Q: What does DFT-r2SCAN give for Au2FeSb in No. 139 (remark: not the ground state)?
A: The frequency of the lowest Γ-point optical mode (negative values denote imaginary frequencies) is -33.91 cm⁻¹.